In2 Si3 Te1 Ti1 Zr1 (Cmcm, orthorhombic) by r²SCAN+rVV10 => calculated density 6.08 g/cm3, ΔE vs. competing phases 42 meV atom⁻¹, cohesion energy 4.68 eV atom⁻¹, density of states at the Fermi energy 0.28 per eV per atom
phase I of cesium nitrate by DFT (PBEsol) => shear modulus 5 GPa, Young modulus 14 GPa
As1 I2 Li1 Mg2 (P-3m1, trigonal), (01-12) face by r²SCAN+rVV10 => γ_surf 0.38 J/m2
As1 Ni3 (Cmcm, orthorhombic), (010) face, slab: large by r2SCAN meta-GGA => E_ad of F using r²SCAN -0.09 eV